First-principles data

r²SCAN predicts that the BSi2P(110) surface (I-42d, tetragonal) (8.8 Å film) has a ⟨d_NN⟩ of 2.025 angstrom, an extent of the slab's atomic coordinates along the surface normal of 7.415 angstrom and a shortest nearest-neighbor distance of 1.893 angstrom. r²SCAN predicts that the CuCoHf2Ge2(11-20) surface (P3m1, trigonal) (8.1 Å film) has a ⟨d_NN⟩ of 2.438 angstrom, an extent of the slab's atomic coordinates along the surface normal of 6.617 angstrom and a shortest nearest-neighbor distance of 2.315 angstrom.